DFT results

* rhombohedral Mg3Ga2O6 [R3m, #160]: PBEsol formation energy from the elements -2.30 eV/atom
* trigonal KMnVF6 [P312, #149]: r2SCAN formation energy from the elements -3.13 eV/atom
* cubic In6Al2O [Fm-3m, #225]: r2SCAN formation energy from the elements -0.03 eV/atom
* hexagonal In5C3As [P63mc, #186]: SOGGA11 formation energy from the elements 0.68 eV/atom
* tetragonal Mg3IrAu2 [P4/mmm, #123]: LDA formation energy from the elements -0.54 eV/atom
* orthorhombic NaAu3ZrTe4 [Ima2, #46]: PBEsol formation energy from the elements -0.36 eV/atom
* tetragonal Mg4Pt3Cd [P4/mmm, #123]: r2SCAN formation energy from the elements -0.72 eV/atom
* half-Heusler TiCoSb: PBEsol formation energy from the elements -0.72 eV/atom
* trigonal NaLiNb2S4 [P-3m1, #164]: rVV10 formation energy from the elements -1.39 eV/atom
* rhombohedral InGaMgSe4 [R3m, #160]: r2SCAN formation energy from the elements -0.83 eV/atom
* trigonal Pb3Cl4Br2 [P-3m1, #164]: r²SCAN+rVV10 formation energy from the elements -1.35 eV/atom
* rhombohedral Pd3Au2AgIn2 [R3m, #160]: r2SCAN formation energy from the elements -0.35 eV/atom
* Pb2Zn5S7 [R3m]: PET-OMAD-S (machine-learned potential) formation energy from the elements -0.65 eV/atom
* rhombohedral KInCl3 [R-3, #148]: PBEsol formation energy from the elements -1.44 eV/atom
* TiMn2Se6 [P-3m1]: rev-vdW-DF2 formation energy from the elements -0.69 eV/atom
* tetragonal CoNi2Cu2Al5 [P4mm, #99]: HSE06 formation energy from the elements -0.49 eV/atom
* RbKCdO2 [I4mm]: PBEsol+D3(BJ) formation energy from the elements -1.25 eV/atom
* tetragonal Sc3Cu2Zn [P4/mmm, #123]: PBEsol formation energy from the elements -0.31 eV/atom
* monoclinic AlIn3S4 [Cc, #9]: r2SCAN (remark: doubtful: it includes the strain energy of another functional's geometry) formation energy from the elements -0.77 eV/atom
* Sc4PtAg2Ga [R-3m]: PET-OMat-S (machine-learned potential) formation energy from the elements -0.64 eV/atom
* orthorhombic NbMo2Ge2Si4 [Fmm2, #42]: PBEsol formation energy from the elements -0.46 eV/atom
* CsPo [Fm-3m]: PBEsol formation energy from the elements -0.24 eV/atom
* orthorhombic CN2OS2 [P212121, #19]: LDA (remark: doubtful: it includes the strain energy of another functional's geometry) formation energy from the elements 0.05 eV/atom
* monoclinic Sc4PAsBi2 [P2/m, #10]: r²SCAN+rVV10 (remark: doubtful: it includes the strain energy of another functional's geometry) formation energy from the elements -1.23 eV/atom
* orthorhombic La2LiAuIn4 [Amm2, #38]: r2SCAN formation energy from the elements -0.60 eV/atom
* PbBPO5 [P3221]: LDA formation energy from the elements -2.46 eV/atom
* hexagonal Zr4GaCdC2 [P-6m2, #187]: LAK (remark: doubtful: it includes the strain energy of another functional's geometry) formation energy from the elements -0.69 eV/atom
* hexagonal Li3PdGa3Sn2 [P-62m, #189]: PBEsol formation energy from the elements -0.41 eV/atom
* TaNbFe [Fmmm]: r2SCAN formation energy from the elements 0.08 eV/atom
* monoclinic Mo4Rh8Co3Ir [Cm, #8]: r2SCAN formation energy from the elements -0.18 eV/atom
* tetragonal NbCu2Al [P4/mmm, #123]: HSE06 formation energy from the elements -0.11 eV/atom
* monoclinic La4Y2Ge3Se3 [C2/m, #12]: r²SCAN+SOC formation energy from the elements -1.65 eV/atom